According to rev-vdW-DF2, chd adsorbed on Ru(10-15) (chd: 1,3-cyclohexadiene) has a nearest-neighbour C_ads–Ru_surf distance of 2.19 Å and a longest C–C bond in the adsorbed species of 1.53 Å. At the rev-vdW-DF2 level, CoCp(CO)2 adsorbed on bare RuAl(110) (coverage 1.00 per nm², intact) shows a shortest interfacial C-Ru bond, adsorbate C to substrate Ru of 1.99 Å.